First-principles data

AgHg2GaTe4 in I-42m was studied in LDA (remark: doubtful: it includes the strain energy of another functional's geometry), where its enthalpy of formation equals -0.13 eV/atom. Within LDA, SnPt2Se6 in C2/m is found to have an enthalpy of formation of -0.37 eV/atom. Within SOGGA, PbIn2HgCl4 in C2/m is found to have an enthalpy of formation of -0.77 eV/atom. In2NaI3 in Immm was studied in PET-MAD-S 1.6 (machine-learned potential), where its enthalpy of formation equals -0.94 eV/atom. SnPd2Ti in I4/mmm was studied in r²SCAN, where its enthalpy of formation equals -0.62 eV/atom. Within PBEsol, Cs2CaBrClI2 in Immm is found to have an enthalpy of formation of -2.01 eV/atom. Within optB88-vdW, AgGeSb in P2_13 (remark: doubtful: it includes the strain energy of another functional's geometry) is found to have an enthalpy of formation of 0.30 eV/atom. Ga2Pt2Rh in P-3m1 was studied in SevenNet-l3i5 (machine-learned potential), where its enthalpy of formation equals -0.57 eV/atom. Within PET-MAD-S 1.6 (machine-learned potential), NbSi3CGe3 in Pmm2 is found to have an enthalpy of formation of 0.22 eV/atom. Ni2Ge3O8 in C2/m was studied in HSE06, where its enthalpy of formation equals -1.60 eV/atom. Within PET-MAD-S 1.6+D3(BJ) (machine-learned potential), ordered Bi2Te0.5Se2.5 in Cm is found to have an enthalpy of formation of -0.43 eV/atom. NbHfBN in R3m was studied in r²SCAN, where its enthalpy of formation equals -1.11 eV/atom.